Computed values

When NiSi (No. 59) (strained +1.12% in shear between [001] and [010]) is calculated with HSE06, the electronic density of states near the Fermi level (within about 0.2 eV) is 0.203 states/eV per atom, the mean carrier speed at the Fermi energy is 7.474 10⁵ m/s, the energy relative to the unstrained structure is 0.604 meV/atom and the τ is 1.534 GPa.
When BeCdSeTe (Pmm2) is calculated with PBEsol+D3(BJ) (remark: doubtful: it includes the strain energy of another functional's geometry), the mixing enthalpy with respect to P-4m2 Be2SeTe and P-4m2 Cd2SeTe is 57.39 meV/atom.
We ran PET-OMat-S (machine-learned potential) on InAlO3 (No. 161) and found that its C44 is 81.65 GPa, its Poisson's ratio (Voigt–Reuss–Hill average) is 0.271, its v_L (polycrystal) is 6.952 km s⁻¹, its v_t (polycrystal) is 3.899 km s⁻¹ and its θ_D from elastic constants is 589.1 K.
When KCu2As2 (No. 139) is calculated with r2SCAN+rVV10, the enthalpy of formation is -0.3 eV/atom.